First-principles data

bismuth vanadium oxide (Bi24V2O41) in No. 16 / r²SCAN / mean Bader charge on bismuth atoms: 1.89 e / mean Bader charge on vanadium atoms: 2.21 e / mean Bader charge on oxygen atoms: -1.22 e
ZrNi intermetallic in No. 62 / r²SCAN / electric field gradient Vzz at Zr: 5.88 ×10²¹ V/m² / EFG asymmetry parameter η at the Zr site: 0.82 / modulus of the zirconium nuclear quadrupole coupling e²Qq/h: 25.0 MHz / highest ν_NQR(Zr): 6.82 MHz / electric field gradient Vzz at Ni: -4.12 ×10²¹ V/m² / EFG asymmetry parameter η at the Ni site: 0.81
Li2AgIn intermetallic in No. 216 / r²SCAN / DOS(EF): 0.31 per eV per atom
chromium rhodium sulfide (Cr3RhS6) in No. 148 / HSE06 / calculated minimum direct band gap: 1.18 eV
MgNiVO(PO4)2 in No. 62 / r2SCAN+U / energy above the convex hull: 31 meV atom⁻¹ / crystallographic density Dx: 3.56 g/cc
lithium bismuth magnesium fluoride (LiBiMgF6) in No. 163 / r²SCAN / first-neighbor distance r(Mg–F): 1.98 Å / first-neighbor distance r(Li–F): 2.01 Å / first-neighbor distance r(Bi–F): 2.29 Å
barium calcium platinum antimonide (Ba2CaPt4Sb3) in No. 115 / r2SCAN+rVV10 / volume-normalized absorption cross section of a small nanosphere in water (400–700 nm): 19 μm²/μm³ / volume-normalized absorption cross section of a small nanosphere in water (700–1350 nm): 7.4 μm²/μm³
Pd8Te2S in No. 12 / r²SCAN / ΔEf: -0.21 eV per atom